{"formula": "B2GeMnO6", "sg": "R-3", "case": "double counting: following, kelvin: 600", "xc": "PBEsol+DMFT at 600 K, paramagnetic", "DMFT band gap in the paramagnetic phase [eV]": 4.6, "largest PM-state long-lived site magnetic moment along one axis calculated with DMFT [Bohr magnetons]": 4.9, "largest instantaneous local magnetic moment along one axis from DMFT [Bohr magnetons]": 4.89}
{"formula": "PRhS", "sg": "R3", "xc": "DFT (PBE)", "ΔEf [eV/atom]": -0.75}
{"formula": "Os2PaSi2", "sg": "I4/mmm", "xc": "DFT (r2SCAN)", "ρ_calc [g/cm³]": 13.33, "E_hull (compound itself excluded from the hull) [meV/atom]": -38, "atomization energy per atom [eV/atom]": 7.15, "density of states at the Fermi energy [per eV per atom]": 0.55}
{"formula": "LiNi3FeO5", "sg": "Cm", "xc": "r2SCAN+U", "mean atomic volume [A^3/atom]": 9.0}
{"formula": "MnO4Ru", "sg": "I41/a", "xc": "a study of an altermagnet's splitting in HSE06 (with r2SCAN+U's k-mesh correction)", "remark": "from a coarse k-mesh", "mean AM spin splitting at the HSE06 level [eV]": 0.102}
{"formula": "AsMn3NaTe2", "sg": "P21/m", "xc": "DFT (r2SCAN)", "maximum on-site magnetic moment [Bohr magnetons]": 4.07, "net magnetization [T]": 0.00, "magnetic energy difference ΔE = E_other − EFM (lowest-energy other order) [meV per magnetic atom]": -374}
{"formula": "CuLiS", "sg": "P4/nmm", "xc": "PBEsol, Reuss's bound at 300 K", "bulk modulus in the Reuss approximation at 300 K calculated with the PBEsol functional [GPa]": 59.9}
{"formula": "BaF4Pb", "sg": "P4/nmm", "xc": "hybrid DFT (HSE06)", "calculated Eg [eV]": 5.27}
{"formula": "KMn2SbTe", "sg": "I4mm", "xc": "a study of an altermagnet's splitting in HSE06 (with r2SCAN's k-mesh correction)", "mean AM spin splitting at the HSE06 level [eV]": 0.248}
{"formula": "GeNa2Se4Zr", "sg": "P2/c", "xc": "r2SCAN+rVV10", "mean atomic volume [A^3/atom]": 23.2}
{"formula": "CaCrF6Rb2", "sg": "I41md", "xc": "r2SCAN+U", "calculated min. direct gap [eV]": 2.13}
{"formula": "CdF4Fe", "sg": "I41/amd", "xc": "r2SCAN+U", "calculated Eg [eV]": 1.58}
{"formula": "Fe4O8V", "sg": "C2/m", "xc": "r2SCAN+U", "calculated Eg [eV]": 1.11}
{"formula": "As4Mn3Ni5", "sg": "Pm", "xc": "DFT (r2SCAN)", "ΔEf [eV/atom]": -0.34}
{"formula": "Hg9Te8", "sg": "P3m1", "xc": "DFT (r2SCAN)", "mean atomic volume [A^3/atom]": 35.5}
{"formula": "K4CdAs2", "sg": "R-3m", "xc": "DFT (PBE)", "ρ_calc [g/cm³]": 2.51, "E_hull (compound itself excluded from the hull) [meV/atom]": -60, "atomization energy per atom [eV/atom]": 1.89}
{"formula": "Cr2LiMn3O8", "sg": "P1", "xc": "r2SCAN+U", "remark": "the magnetic order is undecided", "net spin moment [Bohr magnetons per atom]": 0.57}
{"formula": "Ba2GeMoO6", "sg": "Fm-3m", "xc": "r2SCAN+U", "mean atomic volume [A^3/atom]": 12.8}
{"formula": "CuFeO5P", "sg": "C2/c", "xc": "DFT (r2SCAN)", "E_hull (compound itself excluded from the hull) [meV/atom]": 34}
{"formula": "Bi4Cd3Mg3", "sg": "P-4m2", "xc": "DFT (r2SCAN)", "net spin moment [Bohr magnetons per atom]": 0.00}
{"formula": "Cu5LuS4", "sg": "Pm", "xc": "DFT (r2SCAN)", "mean atomic volume [A^3/atom]": 16.7}
{"formula": "Al7Pt2Rh4", "sg": "P-1", "xc": "DFT (r2SCAN)", "ρ_calc [g/cm³]": 8.92, "E_hull (compound itself excluded from the hull) [meV/atom]": 64, "atomization energy per atom [eV/atom]": 5.56, "density of states at the Fermi energy [per eV per atom]": 0.17}
{"formula": "AcClS", "sg": "Pca21", "xc": "DFT (r2SCAN)", "net spin moment [Bohr magnetons per atom]": 0.00}
{"formula": "BNb2S2", "sg": "R-3m", "xc": "DFT (PBE)", "ρ_calc [g/cm³]": 5.21, "E_hull (compound itself excluded from the hull) [meV/atom]": 235, "atomization energy per atom [eV/atom]": 6.07, "density of states at the Fermi energy [per eV per atom]": 0.57}